Computed values

CF3 adsorption complex on clean Ir(111), coverage 0.98 per nm², intact | r2SCAN+rVV10 | shortest bond from adsorbate C to surface Ir: 2.06 angstrom | largest Δr(C–F) upon adsorption: 0.040 angstrom